Computed values

Q: What does HSE06+SOC give for electrons as charge carriers in ScInS3 [#36]?
A: The maximum PF/τ at 300 K is 21 ×10¹⁰ W/(m K² s), the maximum PF/τ at 600 K is 44 ×10¹⁰ W/(m K² s) and the maximum PF/τ at 900 K is 58 ×10¹⁰ W/(m K² s).

Q: What does HSE06+SOC give for holes in Mg2HgCdS4 [I-42m]?
A: The maximum PF/τ at 300 K is 15 ×10¹⁰ W/(m K² s), the maximum PF/τ at 600 K is 46 ×10¹⁰ W/(m K² s) and the maximum PF/τ at 900 K is 69 ×10¹⁰ W/(m K² s).

Q: What does r2SCAN+SOC give for electrons as charge carriers in zircon-type calcium chromate(VI)?
A: The maximum PF/τ at 300 K is 4.7 ×10¹⁰ W/(m K² s), the maximum PF/τ at 600 K is 12 ×10¹⁰ W/(m K² s) and the maximum PF/τ at 900 K is 19 ×10¹⁰ W/(m K² s).

Q: What does r2SCAN+SOC give for electrons as charge carriers in Y3Ag3TeS8 [#166]?
A: The maximum PF/τ at 300 K is 11 ×10¹⁰ W/(m K² s), the maximum PF/τ at 600 K is 26 ×10¹⁰ W/(m K² s) and the maximum PF/τ at 900 K is 30 ×10¹⁰ W/(m K² s).

Task: estimate the HSE06+SOC result for electrons as charge carriers in CdAl4O7 [#15].
Answer: maximum PF/τ at 300 K 2.7 ×10¹⁰ W/(m K² s), maximum PF/τ at 600 K 7.5 ×10¹⁰ W/(m K² s) and maximum PF/τ at 900 K 13 ×10¹⁰ W/(m K² s)

Task: estimate the r2SCAN+SOC result for holes in the valence band of ordered AlAs0.5P0.5 [#122].
Answer: maximum PF/τ at 300 K 15 ×10¹⁰ W/(m K² s), maximum PF/τ at 600 K 50 ×10¹⁰ W/(m K² s) and maximum PF/τ at 900 K 90 ×10¹⁰ W/(m K² s)

Task: estimate the HSE06+SOC result for holes in the valence band of CuInGeSe4 [#82].
Answer: peak τ-scaled power factor σS²/τ at 300 K under the constraint abs(S) ≥ 100 μV K⁻¹ 12 ×10¹⁰ W/(m K² s)

Task: estimate the r2SCAN+SOC result for holes in the valence band of hexagonal cupric sulfide (remark: The undoped crystal's own electrons and holes change the coefficient by 10 μV/K or more up to 10²¹ per cm³ at 300 K, up to 10²¹ at 600 K and up to 10²¹ at 900 K, and the second set's often at heavier doping and lower temperature too. Those values hang on the overlap, and on giving electrons and holes the same relaxation time. r2SCAN can close a real gap. HSE06 gives these bands no gap).
Answer: maximum PF/τ at 300 K 1.5 ×10¹⁰ W/(m K² s), maximum PF/τ at 600 K 6.1 ×10¹⁰ W/(m K² s) and maximum PF/τ at 900 K 14 ×10¹⁰ W/(m K² s)

Q: What does r2SCAN+SOC give for electrons as charge carriers in GeP2S6 [#146] (remark: The undoped crystal's own electrons and holes change the coefficient by 10 μV/K or more up to 10¹⁸ per cm³ at 900 K, and the second set's often at heavier doping and lower temperature too. Those values hang on the gap, and on giving electrons and holes the same relaxation time. r2SCAN usually makes a gap too narrow. HSE06 gives these bands a gap of 1.79 eV)?
A: The maximum PF/τ at 300 K is 16 ×10¹⁰ W/(m K² s), the maximum PF/τ at 600 K is 28 ×10¹⁰ W/(m K² s) and the maximum PF/τ at 900 K is 31 ×10¹⁰ W/(m K² s).

Task: estimate the r2SCAN+SOC result for holes in the valence band of Ba6BiP3 [#11] (remark: The undoped crystal's own electrons and holes change the coefficient by 10 μV/K or more up to 10¹⁸ per cm³ at 600 K and up to 10¹⁹ at 900 K, and the second set's often at heavier doping and lower temperature too. Those values hang on the gap, and on giving electrons and holes the same relaxation time. r2SCAN usually makes a gap too narrow. HSE06 gives these bands a gap of 0.78 eV).
Answer: maximum PF/τ at 300 K 6.0 ×10¹⁰ W/(m K² s), maximum PF/τ at 600 K 11 ×10¹⁰ W/(m K² s) and maximum PF/τ at 900 K 14 ×10¹⁰ W/(m K² s)

Q: What does HSE06+SOC give for electrons as charge carriers in baddeleyite-type tantalum oxide nitride?
A: The maximum PF/τ at 300 K is 5.5 ×10¹⁰ W/(m K² s), the maximum PF/τ at 600 K is 18 ×10¹⁰ W/(m K² s) and the maximum PF/τ at 900 K is 34 ×10¹⁰ W/(m K² s).

Q: What does HSE06+SOC give for electrons as charge carriers in BaAu2GeTe4 [#23]?
A: The peak τ-scaled power factor σS²/τ at 900 K under the constraint abs(S) ≥ 100 μV K⁻¹ is 9.9 ×10¹⁰ W/(m K² s).

Q: What does r2SCAN+SOC give for holes in the valence band of CoTaTe2 [#156] (remark: The undoped crystal's own electrons and holes change the coefficient by 10 μV/K or more up to 10¹⁹ per cm³ at 600 K and up to 10²⁰ at 900 K, and the second set's often at heavier doping and lower temperature too. Those values hang on the gap, and on giving electrons and holes the same relaxation time. r2SCAN usually makes a gap too narrow. HSE06 gives these bands a gap of 0.70 eV)?
A: The maximum PF/τ at 300 K is 8.6 ×10¹⁰ W/(m K² s), the maximum PF/τ at 600 K is 21 ×10¹⁰ W/(m K² s) and the maximum PF/τ at 900 K is 32 ×10¹⁰ W/(m K² s).

Q: What does r2SCAN+SOC give for holes in CuAl3P2Se2 [P-4m2] (remark: The undoped crystal's own electrons and holes change the coefficient by 10 μV/K or more up to 10¹⁸ per cm³ at 900 K, and the second set's often at heavier doping and lower temperature too. Those values hang on the gap, and on giving electrons and holes the same relaxation time. r2SCAN usually makes a gap too narrow. HSE06 gives these bands a gap of 1.87 eV)?
A: The maximum PF/τ at 300 K is 23 ×10¹⁰ W/(m K² s), the maximum PF/τ at 600 K is 42 ×10¹⁰ W/(m K² s) and the maximum PF/τ at 900 K is 50 ×10¹⁰ W/(m K² s).

Q: What does HSE06+SOC give for electrons as charge carriers in CaHf(PO4)2 [#12]?
A: The peak τ-scaled power factor σS²/τ at 300 K under the constraint abs(S) ≥ 100 μV K⁻¹ is 5.1 ×10¹⁰ W/(m K² s).

Q: What does HSE06+SOC give for holes in the valence band of TaMnCoAl [#216]?
A: The peak τ-scaled power factor σS²/τ at 300 K under the constraint abs(S) ≥ 100 μV K⁻¹ is 10 ×10¹⁰ W/(m K² s).